First-principles data

| crystal | case | functional | remark | result |
|---|---|---|---|---|
| niobium incorporated at one Si lattice site 1.9 Å beneath the NbSi2(10-12) surface (Si-terminated) | - | rev-vdW-DF2 | - | height of Nb relative to the top atomic plane of the clean surface -1.90 Å; off-center displacement of Nb 0.19 Å; distance d(Nb–Nb) to the nearest Nb 2.60 Å; distance between Nb and the closest Si atom 2.65 Å; atoms-in-molecules (AIM) charge of niobium 0.54 e; largest atomic displacement in the host lattice 0.69 Å |
| hydroxylated α-Al2O3(0001), with 15.3 bridging OH per nm² | reaction O-H* + Sn(tBu)(NMe2)3 → O-Sn(tBu)(NMe2)2* + HNMe2 (first ligand exchange), 1.37 nm² cell | HSE06-D3(BJ)//r2SCAN+rVV10 | - | calculated gap between the highest occupied and lowest unoccupied levels of the unreacted thin slab (surface states included) 5.60 eV; vacuum-aligned highest occupied eigenvalue of the initial slab -6.36 eV; slab ε_LUMO referenced to the vacuum level (before reaction) -0.76 eV; calculated E_LUMO − E_HOMO of the thin slab in the TS configuration (surface states counted) 4.18 eV |
| Mg substituting for Ga near the a-Al2O3/a-InGaZnO4 interface | layer: amorphous InGaZnO4, distance from interface 2: 0.2 Å, bonded atoms: 5 O | TASK | one site in one model; the glass itself may hold the carrier; involves a charge at which the stack's own anions bond to each other; the same calculation in HSE06 missed its lab check | defect level (+1/-1) above EV of a-InGaZnO4 0.55 eV |
| F interstitial in amorphous In-Ga-Zn-O (In:Ga:Zn = 1:3:2) | site where it relaxes to a fluoride ion in charge state -1, F coordinated to two Ga atoms at 1.97 and 2.20 Å, EF at the CBM, relative to ½F2 | HSE | a learned potential made the glass; not checked against measurements; one site in one model | formation energy in charge state -1 -3.16 eV |
| baddeleyite-type HfO2 | lutetium substituting for hafnium paired with fluorine substituting for oxygen, charge +1, spin 1/2, on the O site with 3 Hf at a mean 2.08 Å, about C1 symmetry, nucleus: O with 3 Hf at 2.04 to 2.16 Å, 2.83 Å from the atom with the most spin | HSE | - | net p-electron spin within the atom's projector augmented-wave sphere 0.033 electrons |
| O vacancy near the interface of amorphous Al2O3 on monolayer MoS2 | 2.1 Å into the amorphous Al2O3 from interface 1, total charge 0, reaction: the O vacancy + H2 → 2 H on its cations | RPBE + transition-state theory with a kT/h prefactor | one path at one site in one model; may include a change elsewhere in the stack; not checked against measurements | log10 kf (kf in s⁻¹, ZPE-corrected) at 125 °C 6.3; log10 kf (kf in s⁻¹, ZPE-corrected) at 400 °C 9.2; log10 k_−1 (k_−1 in s⁻¹, reverse step, ZPE-corrected) at 125 °C -2.4; log10 k_−1 (k_−1 in s⁻¹, reverse step, ZPE-corrected) at 400 °C 4.1 |
| Fe_3 on bare β-Mo2N-type tetragonal W2N(001) | minimum-energy geometry found, adsorbate–surface reaction allowed | GGA-PBEsol | the same calculation in r2SCAN+rVV10 missed its lab check; it reacts with the surface, and a lower structure may well be missing; its magnetic state differs between methods; the surface is metastable, as it has a lower form | binding energy per atom relative to isolated adatoms (positive = bound) 0.11 eV; ΔE per atom relative to bulk metal -0.16 eV; cluster binding energy per atom with respect to atoms in vacuum (> 0 if bound) 5.82 eV |
| reaction Ru(chd)(CO)3* → Ru(cyclo[CH2CHCHCHCHCH])(CO)3* + H* on Al-terminated RuAl(100) precovered with 6.2 CH3 per nm² | 1.61 nm² cell, chd: 1,3-cyclohexadiene | rev-vdW-DF2 | the barrier may be too high, as the path starts above the reactants' lowest state | carbon-hydrogen distance in the activated complex (bond being broken) 1.51 Å; modulus of the imaginary harmonic frequency of the transition structure on a rigid slab 1144 cm⁻¹; net atomic Bader charges summed over the adsorbate in the transition state -2.02 e; ZPE difference between transition state and initial state -0.22 eV |